W substituting for Si at the Σ11 (113)[1$\bar{1}$0] symmetric tilt grain boundary in fluorite CoSi$_2$, GB solute coverage = 1.07 atoms nm⁻² by LAK + Landauer transport (remark: the same calculation in r2SCAN missed its lab check on pure metals' clean boundaries; may not be converged) => solute-induced increase in specific grain boundary resistance 0.77 fΩ m², RA product 2.84 fΩ m², mean probability of electron backscattering at the interface 69.2 %, area-normalised Landauer conductance, G/A 0.2442 ×10¹⁵ S/m²
amorphous SiO$_2$ bearing 4.1 OH groups per square nanometer, N atom (in a molecule with no bond to the surface; bonded to 2 C and Zr; accepting an H bond from O; one of 4 alike) of intact adsorbed Zr(NEtMe)4, θ = 0.69 nm⁻² by r2SCAN ΔSCF on r2SCAN+rVV10 geometries (remark: not checked against measurements; one small patch, and a learned potential made the glass; the surface is metastable, as it has a lower form; at best metastable, as a reacted form is lower) => N 1s core-electron binding energy shift ΔCEBE relative to N with 2 C and Zr as bonded neighbours in Zr(NEtMe)4 vapour 0.75 eV, initial-state part of the N 1s shift (relative to N bonded to 2 C and Zr in gaseous Zr(NEtMe)4) 1.26 eV, final-state (screening) part of the N 1s shift (relative to N bonded to 2 C and Zr in gaseous Zr(NEtMe)4) -0.51 eV
amorphous InGaZnO$_4$ with 6.9 OH groups per square nanometer, reaction O-AlMe2* + H2O → O-AlMe(OH)* + CH4 (co-reactant's ligand exchange; following O-H* + AlMe3 → O-AlMe2* + CH4; the grafted Al is bonded to one O and one OH of the surface), 1.16 nm² surface cell by RPBE//r2SCAN+rVV10 (remark: not checked against measurements; one patch of a glass that a learned potential made) => E$_{ads}$ before reaction (negative = bound) -0.27 eV, best-site reaction energy including product desorption, from separated reactants to separated products (best of the sites found) -1.62 eV
Ir(cyclo[CCHCHCHCH])(C2H4)2 adsorbed on Si-terminated IrSi(011) (axes b < a < c) by rev-vdW-DF2 (remark: this method missed its lab check) => reaction energy of formation from solid iridium, gaseous CH$_4$ and gaseous H$_2$ 8.56 eV
gaseous SI, name: sulfur monoiodide by B2GP-PLYP-D3(BJ)//ωB97X-D3(BJ) => ionization energy (adiabatic) 8.93 eV
alpha-Ge, Ag$_{\mathrm{Ge}}$, spin-polarized, total moment 2 μB at charge state -1 and 1 μB at charge state -2 by HSE06 (remark: the spin is unsure; such energies were too low in their lab check) => vertical luminescence energy for conduction-band electron capture, initial defect charge -1 0.18 eV, E$_{opt}$ (vertical), electron photoionization to the conduction band from charge -2 0.33 eV, vertical emission energy for radiative capture of a hole by the defect in charge state -2 0.46 eV, vertical photoionisation energy for hole release from charge state -1 0.62 eV
4H-SiC, migration of the gold interstitial, path: the lowest for long-range travel within one plane, charge +1 by PBEsol (remark: not checked against measurements) => migration barrier E$_m$ 0.91 eV
surface-hydroxylated hexagonal La$_2$O$_3$(0001) with a rearranged, OH-bearing structure, after replacement of 10.0 × 10¹⁴ OH/cm² with F, reaction OH(surface) + HF(g) → F(surface) + H2O(g), 1.20 nm² surface cell by r2SCAN+rVV10 (remark: not checked against measurements; a rebuilt layer, which a real surface needn't reach) => coverage-averaged reaction energy, 0 → this coverage -0.79 eV, mean energy change of the reaction on going from 7.5 nm⁻² to this coverage -0.68 eV
amorphous SiBCN network in which 8% of the atoms are hydrogen (simulation cell Si$_{28}$B$_{24}$N$_{54}$C$_8$H$_{10}$), reaction Si-N + H2 → Si-H + H-N of one molecule with one Si-N bond, at one 1.9 Å bond picked for a low product, with the attacked Si bonded to 3 N and 1 C, and the leaving N to 1 B and 2 Si at angles of 103° and 154° to the bond by r2SCAN on r2SCAN+rVV10 geometries (remark: not checked against measurements; the glass is a bond-switching model; other bonds change too; this glass's gap and easiest reactions may be those of defects) => insertion energy of the intact molecule from the gas phase to a site beside the bond in the empty glass 1.66 eV
atomic Al adlayer on Mo(110), surface cell area 1.12 nm² by r2SCAN+rVV10//rev-vdW-DF2 (remark: not checked against measurements; lies above a mixture of thinner and denser layers in rev-vdW-DF2) => mean formation energy per adsorbate under Al-rich conditions (μ_Al of the bulk solid) at 3.6 nm⁻² -0.79 eV, mean formation energy per adsorbate under Al-rich conditions (μ_Al of the bulk solid) at 5.3 nm⁻² -0.83 eV, mean formation energy per adsorbate under Al-rich conditions (μ_Al of the bulk solid) at 7.1 nm⁻² -0.88 eV, mean formation energy per adsorbate under Al-rich conditions (μ_Al of the bulk solid) at 8.9 nm⁻² -0.90 eV
gas-phase dissociative ionization e⁻ + Si(NH2)(NMe2)3 → Si(NMe2)3⁺ + NH2 + 2 e⁻ by r2SCAN-D4//ωB97X-D3(BJ) (remark: not checked against measurements) => 0 K thermochemical threshold energy 9.41 eV
bare (110) face of tungsten, reaction Ru(EtCp)2 → C14H17Ru* + H* (by C-H scission; Ru(EtCp)2 = bis(ethylcyclopentadienyl)ruthenium) at a full inhibitor layer of acetylacetone (enol) (bound by Hacac → C5H7O2* + ½ H2; 2.7 per nm²), less one molecule per cell,, 1.48 nm² supercell by r2SCAN+rVV10 (remark: a spectator ligand has slipped on or left its metal) => transition-state Bader charge of the reacting W atom 0.36 e, transition-state Bader charge of the reacting C atom -0.51 e, transition-state Bader charge of the reacting H atom -0.15 e
chlorine-modified In$_2$O$_3$(111) (bixbyite, bare starting surface, 1.7 substitutions/nm², each replacing one O with 2 Cl), 1.78 nm² surface cell by RPBE//r2SCAN+rVV10 => shift of the vacuum level from the unmodified surface, relative to the potential deep in the slab 0.64 eV
CaPdCd2 (Pnma), r2SCAN structure, axes c < a < b by HSE06 => ⟨v$_F$⟩ 6.84 ×10⁵ m/s
gas-phase reaction MoH2Cp2 + SiF(OSiH3)3 → MoHCp2F + SiH(OSiH3)3, second reactant: a molecular model of a fluoride; surface modeled: silica by r2SCAN-D4//ωB97X-D3(BJ) (remark: not checked against measurements) => ΔH‡ (298 K, singlet path, vs. separated reactants) 169.5 kJ/mol
complexation equilibrium [CrF(H$_2$O)$_5$]²⁺ + F⁻ ⇌ [CrF$_2$(H$_2$O)$_4$]⁺ + H$_2$O in water by ωB97M-V/SMD//B3LYP-D4 with no outer waters (remark: this method missed its lab check; the method's mean absolute error on like measurements is 8.1 log units) => log10 of the stability constant at 25 °C 21.1, standard reaction Gibbs energy at 25 °C -120.6 kJ/mol